formula & system & functional & remark & result \\
\hline
interstitial H near the interface of SiO2 on Si0.75Ge0.25(001) strained to Si & 1.9 Å into the amorphous SiO2 from interface 2, bonded to 1 O at charge +1, bonded to 1 Si at charge -1 & HSE06 & one site in one model; a metastable level; a lower state of another sort isn't counted; the H stays a proton, with its electrons on the stack's own atoms; its depth differs with its charge; this method missed its lab check & transition level above valence band of Si0.75Ge0.25 (0/-1) 0.50 eV; transition level below conduction band of Si0.75Ge0.25 (0/-1) 0.42 eV; transition level above valence band of amorphous SiO2 (0/-1) 4.77 eV; transition level below conduction band of amorphous SiO2 (0/-1) 2.70 eV \\
Si vacancy near the interface of HfO2/SiO2 on Si0.75Ge0.25(001) strained to Si & 1.7 Å into the Si0.75Ge0.25 from interface 1, the upper (001) face of Si0.75Ge0.25 against SiO2, at a site bonded to 1 Ge + 3 Si & r2SCAN & one site in one model; one charge is only metastable; a nearby site is lower; a lower state of another sort isn't counted; includes a wider rearrangement of the stack; not converged with the cell's size; an unsure charge correction; the same calculation in HSE06 missed its lab check & transition level above valence band of Si0.75Ge0.25 (0/-4) -0.14 eV; transition level above valence band of Si0.75Ge0.25 (-2/-4) -0.67 eV \\
V_Si near the interface of a pseudomorphic Si$_{0.75}$Ge$_{0.25}$ epilayer on Si(001) & 7.5 Å on the Si side of interface 1, site bonded to 4 Si atoms & r2SCAN & one site in one model; the same calculation in HSE06 missed its lab check & transition level above valence band of Si0.75Ge0.25 (0/-1) 0.28 eV; transition level above valence band of Si0.75Ge0.25 (-1/-2) 0.41 eV \\